triclinic ordered Sn₀.₅Ge₀.₅SSe (space group P1) by r2SCAN+D3(BJ) -> volume per atom 22.9 Å³/atom
tetragonal Mn₂LuGe₂ (space group I4/mmm) by PET-OMat-S (machine-learned potential) -> volume per atom 16.3 Å³/atom
La8P3NS3 (space group R-3m) by GAM -> volume per atom 28.1 Å³/atom
triclinic CoY₆Br₁₀ (space group P1̄) by GGA-PBEsol -> volume per atom 30.1 Å³/atom
CsHg2GaTe4 (space group I222) by r2SCAN meta-GGA -> volume per atom 40.1 Å³/atom
trigonal PbRaTeO₆ (space group P312) by HSE06 hybrid DFT -> volume per atom 17.1 Å³/atom
Hf2PtSe4Te2 (space group Cm) by HSE06+D3 -> volume per atom 25.7 Å³/atom
monoclinic Pt₂PdGe₄ (space group P2/m) by GGA-PBEsol -> volume per atom 17.4 Å³/atom
orthorhombic ordered Hf₀.₅Ti₀.₅Ir₂Ga (space group Cmmm) by HSE06 hybrid DFT -> volume per atom 14.9 Å³/atom
monoclinic Mn₂PbI₆ (space group C2/m) by r2SCAN+rVV10 -> volume per atom 36.8 Å³/atom
orthorhombic ordered Ta₀.₆₂₅Nb₀.₃₇₅N (space group Amm2) by r2SCAN+D3(BJ)+SOC -> volume per atom 10.5 Å³/atom
orthorhombic AgCNTe (space group Pnnm) by GGA-PBEsol -> volume per atom 25.1 Å³/atom